Calculated properties

formula & case & functional & remark & E(0/-1) − E_V, with E_V of In0.5Ga0.5As [eV] & E(-1/-2) − E_V, with E_V of In0.5Ga0.5As [eV] \\
\hline
As dangling-bond site (back-bonded to one As, one Ga and one In) with the As replaced by O, near the Al2O3/As-terminated In0.5Ga0.5As(001) interface & 1.3 Å into the In0.5Ga0.5As from interface 2, the lower As-terminated (001) face of In0.5Ga0.5As against Al2O3 & HISS & one site in one model; the defect moves or rebonds away from this site; the same calculation in HSE06 missed its lab check & 0.18 & 0.77 \\